SevenNet-0 (machine-learned potential) predicts that the point defect Va<sub>O</sub> (q = 0) (4-fold site) in orthorhombic LiNb<sub>2</sub>O<sub>4</sub> in Pnnm (relative to the pure elements, supercell of 28 atoms) has a defect formation energy of 4.52 eV.

DFT-LDA predicts that the point defect Va<sub>As</sub> (q = 0) in tetragonal B<sub>4</sub>P<sub>2</sub>AsSb in P-4m2 (32-atom supercell) has a theoretical gap between filled and empty levels of 0.000 eV.